Computed values

Formula; Space group; Case; Method; Result
Al1 Ru1; Pm-3m, No. 221; [011]-oriented step edge on the aluminum-terminated (100) face, unreconstructed, one layer high, from the vicinal (6 -1 1) surface with terraces 12.6 Å wide, third lowest-energy edge termination in PBEsol at midway chemical potentials, whose least coordinated atom is Al with 7 neighbours, with 1 fewer Al atom per period than the crystal and its terraces would have; DFT (PBEsol); "drop in ledge energy per repeat length on geometry optimization -311 meV; additional missing neighbours per period along the step compared with the terraces (within 3.09 Å) 4; unit cell length along the step edge 4.21 Å; height of the surface step 2.98 Å"
NiAl; Pm-3m; step along [1-11] on the (110) surface, unreconstructed, one layer high, from the vicinal (3 2 -1) surface with terraces 5.8 Å wide; DFT (PBEsol); "drop in ledge energy per repeat length on geometry optimization 120 meV; additional missing neighbours per period along the step compared with the terraces (within 2.98 Å) 4; unit cell length along the step edge 4.96 Å; height of the surface step 2.02 Å"
Ta; Im-3m, No. 229; ledge along [1-11] on the (110)-oriented surface, no reconstruction, monolayer-high, from the (3 2 -1) vicinal surface with 6.7 Å wide terraces; DFT (PBEsol); "drop in ledge energy per repeat length on geometry optimization 130 meV; additional missing neighbours per period along the step compared with the terraces (within 3.41 Å) 2; unit cell length along the step edge 2.84 Å; height of the surface step 2.32 Å"
Ir; Fm-3m, No. 225; type A step (close-packed edge, {100}-type riser) between (111) terraces, no reconstruction, monolayer-high, from the (335) vicinal surface with 8.6 Å wide terraces; DFT (PBEsol); "drop in ledge energy per repeat length on geometry optimization 149 meV; additional missing neighbours per period along the step compared with the terraces (within 3.25 Å) 2; unit cell length along the step edge 2.71 Å; height of the surface step 2.21 Å"
W; Im-3m, No. 229; ledge along [1-10] on the (110)-oriented surface, no reconstruction, monolayer-high, from the (5 5 -2) vicinal surface with 7.9 Å wide terraces; DFT (PBEsol); "drop in ledge energy per repeat length on geometry optimization 448 meV; additional missing neighbours per period along the step compared with the terraces (within 3.28 Å) 4; unit cell length along the step edge 4.46 Å; height of the surface step 2.23 Å"
Co1 Si2; -; type A step (close-packed edge, {100}-type riser) between (111) terraces, fluorite phase, monolayer step from vicinal (223), unreconstructed 15.2 Å terraces topped by an intact Si-Co-Si triple layer, PBEsol-preferred edge termination at the middle of the chemical potential range, its most undercoordinated atom Si with 5 neighbors, 1 extra Si per repeat unit beyond bulk and terraces; DFT (PBEsol); "drop in ledge energy per repeat length on geometry optimization 114 meV; additional missing neighbours per period along the step compared with the terraces (within 2.76 Å) 2.67; unit cell length along the step edge 3.76 Å; height of the surface step 3.07 Å"
Mo; Im-3m; step along [-111] on the (211) surface, unreconstructed, one layer high, from the vicinal (734) surface with terraces 15.5 Å wide; DFT (PBEsol); "drop in ledge energy per repeat length on geometry optimization -103 meV; additional missing neighbours per period along the step compared with the terraces (within 3.25 Å) 0.0; unit cell length along the step edge 2.71 Å; height of the surface step 1.28 Å"
Rh; Fm-3m, No. 225; type A step (close-packed edge, {100}-type riser) between (111) terraces, no reconstruction, monolayer-high, from the (557) vicinal surface with 13.1 Å wide terraces; DFT (PBEsol); "drop in ledge energy per repeat length on geometry optimization 67 meV; additional missing neighbours per period along the step compared with the terraces (within 3.20 Å) 2; unit cell length along the step edge 2.67 Å; height of the surface step 2.18 Å"
Si2 W1; -; ledge along [1-11] on the (110)-oriented surface, C11b structure, unreconstructed, one layer high, from the vicinal (2 1 -1) surface with terraces 5.9 Å wide, third lowest-energy edge termination in PBEsol at midway chemical potentials, whose least coordinated atom is W with 5 neighbours, with 1 fewer Si atom per period than the crystal and its terraces would have; DFT (PBEsol); "drop in ledge energy per repeat length on geometry optimization 203 meV; additional missing neighbours per period along the step compared with the terraces (within 3.13 Å) 4; unit cell length along the step edge 4.52 Å; height of the surface step 2.27 Å"
Ru; P63/mmc; step along [1-210] (that of faces tilted towards (10-10)) on the (10-11) surface, unreconstructed, terrace ending in a close pair of planes, one layer high, from the vicinal (30-32) surface with terraces 13.4 Å wide, second lowest-energy edge termination in PBEsol, whose least coordinated atom is Ru with 6 neighbours; DFT (PBEsol); "drop in ledge energy per repeat length on geometry optimization 81 meV; additional missing neighbours per period along the step compared with the terraces (within 3.15 Å) 2.62; unit cell length along the step edge 2.69 Å; height of the surface step 2.04 Å"
Al; Fm-3m; A step (close-packed, with a square microfacet) on the (111) surface, unreconstructed, one layer high, from the vicinal (223) surface with terraces 11.5 Å wide; DFT (PBEsol); "drop in ledge energy per repeat length on geometry optimization 31 meV; additional missing neighbours per period along the step compared with the terraces (within 3.41 Å) 2; unit cell length along the step edge 2.84 Å; height of the surface step 2.32 Å"
Cu; Fm-3m, No. 225; ledge along [1-12] on the (110)-oriented surface, no reconstruction, monolayer-high, from the (5 3 -1) vicinal surface with 4.1 Å wide terraces; DFT (PBEsol); "drop in ledge energy per repeat length on geometry optimization 12 meV; additional missing neighbours per period along the step compared with the terraces (within 3.03 Å) 1; unit cell length along the step edge 4.37 Å; height of the surface step 1.26 Å"